Rh(acac)(cod) + SiH₂Cl₂ → Rh(SiH₂Cl)(acac)(cod)Cl (gas phase, oxidative addition), acac: acetylacetonate, cod: 1,5-cyclooctadiene
functional: r2SCAN-D4//ωB97X-D3(BJ)
remark: the same calculation in ωB97M-V missed its lab check on activation energies; a lower saddle may exist
enthalpy of the singlet transition state relative to the separated reactants at 298 K: 63.0 kJ/mol

homogeneous gas reaction SiH₂I₂ + NH₂ → SiHI₂ + NH₃ (abstraction route)
functional: ωB97M-V//ωB97X-D3(BJ)
remark: this method missed its lab check on activation energies
enthalpy of the doublet transition state relative to the separated reactants at 298 K: 9.0 kJ/mol

protolysis reaction Ti(CH₃)Cl₃(g) + (CH₃)₃CNH₂(g) → Ti((CH₃)₃CNH)(CH₃)Cl₂(g) + HCl(g)
functional: PW6B95-D3(BJ)//ωB97X-D3(BJ)
remark: the same calculation in ωB97M-V missed its lab check on activation energies; the saddle lies below the separated products
enthalpy of the singlet transition state relative to the separated reactants at 298 K: 55.7 kJ/mol

the gas-phase abstraction Hf(CH3O)4 + NH2 → Hf(CH3O)3(HCHO) + NH3
functional: ωB97M-V//ωB97X-D3(BJ)
remark: this method missed its lab check on activation energies
enthalpy of the doublet transition state relative to the separated reactants at 298 K: -20.1 kJ/mol

ligand-exchange pathway from BHCl₂ + SiH₄ to BH₂Cl + SiH₃Cl in the gas phase
functional: CCSD(T)//ωB97X-D3(BJ)
remark: not checked against measurements
enthalpy of the singlet transition state relative to the separated reactants at 298 K: 90.5 kJ/mol

the gas-phase ligand exchange SiH3N(CH3)2 + SiH(CH3)3 → SiH4 + Si(CH3)3(N(CH3)2)
functional: PW6B95-D3(BJ)//ωB97X-D3(BJ)
remark: not checked against measurements
enthalpy of the singlet transition state relative to the separated reactants at 298 K: 108.6 kJ/mol

homogeneous gas reaction ScBr₃ + GeH₃ → ScBr₂ + GeH₃Br (abstraction route)
functional: r2SCAN-D4//ωB97X-D3(BJ)
remark: the same calculation in ωB97M-V missed its lab check on activation energies; the saddle lies below the separated products; a lower saddle may exist
enthalpy of the doublet transition state relative to the separated reactants at 298 K: 14.1 kJ/mol

homogeneous gas reaction SiH₂I₂ + SiCl₃ → SiH₂I + SiCl₃I (abstraction route)
functional: r2SCAN-D4//ωB97X-D3(BJ)
remark: the same calculation in ωB97M-V missed its lab check on activation energies; the saddle lies below the separated products
enthalpy of the doublet transition state relative to the separated reactants at 298 K: -0.5 kJ/mol

homogeneous gas reaction SiCl(CH₃)₃ + OH → SiCl(CH₂)(CH₃)₂ + H₂O (abstraction route)
functional: PW6B95-D3(BJ)//ωB97X-D3(BJ)
remark: the same calculation in ωB97M-V missed its lab check on activation energies
enthalpy of the doublet transition state relative to the separated reactants at 298 K: -9.3 kJ/mol

gas-phase protolysis RhCp(CO)2 + CH3C(O)OH → Rh(CH3C(O)O)(CO)2 + CpH
functional: PBE0-D3(BJ)//ωB97X-D3(BJ)
remark: the same calculation in ωB97M-V missed its lab check on activation energies; part of the path wasn't followed, so the barrier may be higher
enthalpy of the singlet transition state relative to the separated reactants at 298 K: 82.1 kJ/mol

the gas-phase protolysis Co(CH2CHCH2)(CO)3 + CH3CH(CH3)OH → Co(CH3CH(CH3)O)(CO)3 + CH3CHCH2
functional: PW6B95-D3(BJ)//ωB97X-D3(BJ)
remark: the same calculation in ωB97M-V missed its lab check on activation energies
enthalpy barrier at 298 K with respect to the free reactants on the triplet potential energy surface: 99.8 kJ/mol

homogeneous gas reaction SiF₄ + SiCl₃ → SiF₃ + SiCl₃F (abstraction route)
functional: r2SCAN-D4//ωB97X-D3(BJ)
remark: the same calculation in ωB97M-V missed its lab check on activation energies
enthalpy of the doublet transition state relative to the separated reactants at 298 K: 114.1 kJ/mol

gas-phase reaction TaClF₄ + HCl → TaCl₂F₃ + HF
functional: PBE0-D3(BJ)//ωB97X-D3(BJ)
remark: the same calculation in ωB97M-V missed its lab check on activation energies; the saddle lies below the separated products
enthalpy of the singlet transition state relative to the separated reactants at 298 K: 12.9 kJ/mol

ligand-exchange pathway from Ta(CH₃)₃I₂ + Al(CH₃)₃ to Ta(CH₃)₄I + Al(CH₃)₂I in the gas phase
functional: PW6B95-D3(BJ)//ωB97X-D3(BJ)
remark: not checked against measurements; the saddle lies below the separated products; a lower saddle may exist
enthalpy of the singlet transition state relative to the separated reactants at 298 K: -20.6 kJ/mol

gas-phase ligand exchange MoHCp(CO)3 + SiH3N(CH3)2 → Mo(N(CH3)2)Cp(CO)3 + SiH4
functional: PBE0-D3(BJ)//ωB97X-D3(BJ)
remark: not checked against measurements; part of the path wasn't followed, so the barrier may be higher
enthalpy of the singlet transition state relative to the separated reactants at 298 K: 233.0 kJ/mol

oxidative addition reaction IrCl(CO)₂ + CH₃OH → IrH(CH₃O)Cl(CO)₂ in the gas phase
functional: PW6B95-D3(BJ)//ωB97X-D3(BJ)
remark: the same calculation in ωB97M-V missed its lab check on activation energies
enthalpy of the singlet transition state relative to the separated reactants at 298 K: 38.5 kJ/mol